A neutral Cu_{i} center in BiMn2SbO6 (space group R3, #146) (supercell of 30 atoms) was studied in PBE+U, where its theoretical occupied-unoccupied gap equals 0.000 eV. Within HSE, a Sn_{Cd} center (site 2 of 2) in MgCd2Zn3O6 (space group Cm, #8) (sublattice concentration 1/6) is found to have a theoretical occupied-unoccupied gap of 0.993 eV. Within PBE0, N substituting for O (site 1 of 4) in ScTaO4 (space group Pc) (12.5% N) is found to have a theoretical occupied-unoccupied gap of 2.696 eV, a net spin magnetization integrated over the cell of 1 Bohr magnetons and a largest atomic spin magnetic moment of 0.650 Bohr magnetons. Within PW91, Ga3As2Sb (space group P3m1) is found to have a theoretical occupied-unoccupied gap of 0.000 eV. A C_{N} center (site 4 of 4) in InB5N6 (space group Cm, #8) (x_C = 5.56%) was studied in LAK, where its theoretical occupied-unoccupied gap equals 1.188 eV. Within HSE06@PBE, an Au_{Zn} center in ZnN2O6 (space group Pa-3, #205) (sublattice concentration 1/4) is found to have a theoretical occupied-unoccupied gap of 2.274 eV, a net spin magnetization integrated over the cell of 1 Bohr magnetons and a largest atomic spin magnetic moment of 0.524 Bohr magnetons. Within GGA-PBEsol, a Sn_{In} center in α-CuInSe2 (x_Sn = 25%) is found to have a theoretical occupied-unoccupied gap of 0.000 eV. Within optB86b-vdW, a neutral V_{Ge} center (site 3 of 3) in SnGe5Se6 (space group Pm, #6) (supercell of 24 atoms) is found to have a theoretical occupied-unoccupied gap of 0.000 eV.